Formula, Space group, System, Functional, Electronic DOS in a window of about ±0.4 eV centered on the Fermi energy [states/eV per atom]
Sc₈Ta, "I4/mmm, no. 139", "neutral H interstitial defect (Hᵢ), calculated in a cell of 27 atoms", DFT-r2SCAN, 1.358
Sr4MgZn3, Pmm2, "La substituting for Sr (next to 2 Mg and 5 Zn), 1 in 16", WC, 0.918